* trigonal AuCu (space group P-3m1), Co_{Cu} defect, 1/18 substitution: r2SCAN density of states within about 0.4 eV of the Fermi level 0.316 states/eV per atom, spin polarisation near the Fermi level -3.75 %, largest spin moment on one atom 1.959 μB
* Au2Sn3 (space group P63/mmc), neutral Au vacancy, 40-atom cell: OFR2 density of states within about 0.4 eV of the Fermi level 0.415 states/eV per atom